DFT results

Formula; System; Functional; Remark; Result
interstitial O in amorphous In-Zn-O with an In/Zn atomic ratio of 1/3; at a site where it rests at charge 0 as a peroxide ion, with O bonded to Zn at 1.94 Å, In at 2.17 Å, and O bonded to Zn at 1.98 Å, In at 2.24 Å, In at 2.63 Å, Fermi level at the conduction band minimum, against ½O2; DD-PBE0; "a learned potential made the glass; not checked against measurements, and a related check on crystals missed; one site in one model"; formation energy in charge state 0 0.94 eV
CCHCC adsorbed on Ru(10-15); -; RPBE//rev-vdW-DF2; the same calculation in rev-vdW-DF2 missed its lab check; E_form using CH4 gas and H2 gas as references 5.62 eV
CCHCHCHC(C)CC/Mo(321); -; rev-vdW-DF2; this method missed its lab check; E_form using CH4 gas and H2 gas as references 6.86 eV
atomic O adsorbed on Rh(111) precovered with 4.0 Cl per nm²; 1.01 nm² cell; optB88-vdW//rev-vdW-DF2; the same calculation in rev-vdW-DF2 missed its lab check on clean surfaces; "E_form using H2O gas and H2 gas as references 0.49 eV; adsorption energy relative to that on the clean surface (positive = destabilized) 0.33 eV"
near-interface oxygen vacancy in a-ZrO2/a-Al2O3; 5.6 Å deep in amorphous ZrO2 measured from interface 2, site bonded to 3 Zr atoms, Fermi level at its own VBM, O2 molecules as reservoir; HSE06; "one site in one model; a nearby site is lower; a lower state of another sort isn't counted; not checked against measurements"; defect formation energy in charge state +1 2.30 eV
interstitial H in amorphous In-Ga-Zn oxide (In:Ga:Zn = 2:1:1); mean over 4 sites with 1 In + 1 Ga + 1 Zn around the hydroxyl's O, Fermi level at the conduction band minimum, against ½H2; HSE06; "a learned potential made the glass; not checked against measurements"; formation energy in charge state +1 -0.92 eV
Cl_O defect in a-In-Ga-Zn-O with a cation ratio of In:Ga:Zn = 5:1:3; original O coordination: 2 Zn at 1.99 and 2.12 Å, 2 In at 2.08 and 2.19 Å, electron chemical potential at the CBM, referred to half a molecule each of Cl2 and O2; HSE06; "a learned potential made the glass; not checked against measurements; one site in one model; may include the glass's own relaxation"; formation energy in charge state +1 1.19 eV
Mo/N-terminated β-Mo2N(001) with adsorbed Mo(HI)(NH); -; r²SCAN+rVV10//rev-vdW-DF2; the same calculation in rev-vdW-DF2 missed its lab check; formation energy ΔEf with respect to solid molybdenum and gaseous HI, NH3 and H2 0.12 eV
CH3CH(CH3)O/C54-TiSi2(111) (Si-terminated); -; optB88-vdW//rev-vdW-DF2; the same calculation in rev-vdW-DF2 missed its lab check; ΔEf (vs. CH4(g), H2O(g), H2(g)) 0.88 eV
interstitial O in amorphous In-Zn-O with an In/Zn atomic ratio of 1/2; at a site where it rests at charge 0 as a peroxide ion, with O bonded to Zn at 2.04 Å, Zn at 2.05 Å, Zn at 2.11 Å, and O bonded to Zn at 2.01 Å, Zn at 2.02 Å, Fermi level at the conduction band minimum, against ½O2; HSE06 (relaxed in HSE06); "a learned potential made the glass; not checked against measurements, and a related check on crystals missed; one site in one model"; "formation energy in charge state 0 0.37 eV; formation energy in charge state -1 0.47 eV; formation energy in charge state -2 -0.12 eV"
Ir adatom on Si-terminated IrSi(011) (b < a < c setting); -; r²SCAN+rVV10//rev-vdW-DF2; the same calculation in rev-vdW-DF2 missed its lab check; formation energy relative to Ir(s) 1.33 eV
CH2CHCH adsorbate on the Al/Co-terminated CoAl(110) facet; -; rev-vdW-DF2; this method missed its lab check; E_form using CH4 gas and H2 gas as references 2.59 eV
SiHCH3/Cu(111); -; optB88-vdW//rev-vdW-DF2; the same calculation in rev-vdW-DF2 missed its lab check; ΔEf (vs. CH4(g), SiH4(g), H2(g)) 0.01 eV
CH3C(O)CHC(CH2)O/Pt(111); -; RPBE//rev-vdW-DF2; the same calculation in rev-vdW-DF2 missed its lab check; ΔEf (vs. CH4(g), H2O(g), H2(g)) 7.44 eV
interstitial Cl in amorphous In-Ga-Zn oxide (In:Ga:Zn = 1:1:4); at a site where it rests at charge -1 as a chloride ion, with Cl bonded to Zn at 2.39 Å, Zn at 2.46 Å, Zn at 2.66 Å, Fermi level at the conduction band minimum, against ½Cl2; HISS; "a learned potential made the glass; not checked against measurements; one site in one model"; formation energy in charge state -1 -1.44 eV
N_O in low-density a-InGaZnO4 (4.75 g/cm³); EF at CBM, vs. ½N2 and ½O2, original O-site coordination: 1 Zn (2.06 Å) + 2 In (2.07, 2.09 Å); DD-PBE0; "a learned potential made the glass; not checked against measurements, and a related check on crystals missed; a single hole may be bound too weakly; one site in one model"; formation energy in charge state 0 4.18 eV
CH2C* on O-precovered Ir(111), 3.9 O nm⁻²; lateral cell area: 1.03 nm²; optB88-vdW//rev-vdW-DF2; the same calculation in rev-vdW-DF2 missed its lab check on clean surfaces; "E_form using CH4 gas and H2 gas as references 1.69 eV; adsorption energy relative to that on the clean surface (positive = destabilized) 0.26 eV"
atom of nitrogen bound to the Si-terminated (112) face of tetragonal MoSi2 already covered with 16.9 extra silicon atoms per square nanometer; lateral cell area: 1.24 nm²; r²SCAN+rVV10//rev-vdW-DF2; "the same calculation in rev-vdW-DF2 missed its lab check on clean surfaces; the surface itself rearranges; the layer rearranges into a lower form than its reference; the layer has a lower arrangement that the search missed"; "E_form using NH3 gas and H2 gas as references 0.14 eV; adsorption energy relative to that on the clean surface (positive = destabilized) 0.17 eV"
cyclic fragment cyclo[C(CH)CHCHCHCH] on the Si-terminated PtSi(011) slab (cell axes b < a < c); -; optB88-vdW//rev-vdW-DF2; the same calculation in rev-vdW-DF2 missed its lab check; E_form using CH4 gas and H2 gas as references 6.21 eV
AlH(iPr-amd) adsorbed on Al-terminated θ-CuAl2(001); iPr-amd: N,N'-diisopropylacetamidinate; rev-vdW-DF2; this method missed its lab check; formation energy ΔEf with respect to solid aluminum and gaseous CH4, NH3 and H2 4.72 eV
interstitial oxygen in amorphous indium gallium zinc oxide (In:Ga:Zn = 1:1:2); local structure when q = 0: peroxide unit, O–Ga/O–Zn = 1.96/2.06 Å for one O and 1.88/1.93 Å for the other, EC − EF = 0, energy referred to ½O2; DD-PBE0; "a learned potential made the glass; not checked against measurements, and a related check on crystals missed; a single hole may be bound too weakly; one site in one model"; formation energy in charge state -1 -0.47 eV
interstitial H near the Si4O5N2/Si(001) interface; 0.5 Å into the Si from interface 2, bonded to 1 N at charge +1, bonded to 1 Si at charge -1, Fermi level at the VBM of Si, against H2 molecules; r2SCAN; "one site in one model; its depth differs with its charge; not checked against measurements"; defect formation energy in charge state +1 0.05 eV
CH2OH adsorbed on the nitrogen-terminated (10-11) face of epsilon-phase TaN; -; rev-vdW-DF2; this method missed its lab check; ΔEf (vs. CH4(g), H2O(g), H2(g)) -0.01 eV
interstitial H near the interface of Al2O3 on GaN(0001); 0.8 Å into the GaN from interface 2, the N face, (000-1), of GaN against Al2O3, bonded to 1 N at charge +1, bonded to 3 Al at charge -1, Fermi level at the VBM of GaN, against H2 molecules; HISS; "one site in one model; its depth differs with its charge; not checked against measurements"; defect formation energy in charge state -1 4.34 eV
CH2NHC adsorbed on Ni(111); -; rev-vdW-DF2; this method missed its lab check; ΔEf (vs. CH4(g), NH3(g), H2(g)) 2.76 eV
CH3NH adsorbed on Al/Ir-terminated IrAl(110); -; rev-vdW-DF2; this method missed its lab check; ΔEf (vs. CH4(g), NH3(g), H2(g)) 0.38 eV
N vacancy near the pseudomorphic Al0.5Ga0.5N/GaN(0001) interface; 1.0 Å into the Al0.5Ga0.5N from interface 1, the Ga face, (0001), of GaN against Al0.5Ga0.5N, at a site bonded to 1 Al + 3 Ga, Fermi level at the VBM of GaN, against N2 molecules; HISS; "one site in one model; not checked against measurements"; "defect formation energy in charge state +3 -0.43 eV; defect formation energy in charge state +2 0.50 eV; defect formation energy in charge state +1 1.39 eV; defect formation energy in charge state 0 5.07 eV; defect formation energy in charge state -1 8.91 eV"
O vacancy near the SiO2/Si0.5Ge0.5(001) interface, Si0.5Ge0.5 coherently strained to Si; depth 2.1 Å in a-SiO2 from interface 2, 2-fold Si-coordinated site, EF = EV(Si0.5Ge0.5), O2 molecule as reference; HISS; "one site in one model; the defect moves or rebonds away from this site; not checked against measurements"; "defect formation energy in charge state +2 8.42 eV; defect formation energy in charge state +1 7.86 eV"
adsorbed Ta(CH3)2 on Al-terminated Al3Ta(110); -; RPBE//rev-vdW-DF2; the same calculation in rev-vdW-DF2 missed its lab check; formation energy referenced to solid Ta and gas-phase CH4 and H2 2.28 eV
interstitial-type H defect near the boundary of non-crystalline HfO2 on non-crystalline Al2O3; 0.8 Å inside a-Al2O3 from interface 2, coordinated by 1 O (q = +1) or 2 Hf (q = -1), EF = EV of a-HfO2, H2 molecule reference; HSE06; "one site in one model; its depth differs with its charge; not checked against measurements"; defect formation energy in charge state +1 -2.96 eV
one F atom replacing one O atom in amorphous In-Ga oxide (In:Ga atomic ratio 1:2); O position with first-shell Ga at 1.89, 2.10 Å and In at 2.21, 2.24 Å in the undefected host, EF at the CB minimum, (1/2)F2 and (1/2)O2 as energy references; r2SCAN; "a learned potential made the glass; not checked against measurements; one site in one model; in a larger cell the conduction band may take its electrons; includes a lasting rearrangement of the glass"; formation energy in charge state -1 0.70 eV
N_O defect in a-In-Ga-Zn-O with a cation ratio of In:Ga:Zn = 10:1:1; O position, pre-defect bond distances (Å): 1.97 (Zn), 2.13 (In), 2.15 (Ga), 2.21 (In), EC − EF = 0, ref. ½N2 and ½O2; HSE06; "a learned potential made the glass; not checked against measurements, and a related check on crystals missed; a single hole may be bound too weakly; one site in one model"; formation energy in charge state 0 4.64 eV